Simulation summary

Within DFT (r2SCAN), CoPd$_2$Al$_2$ [Cmmm] is found to have a V/N of 14 A^3/atom.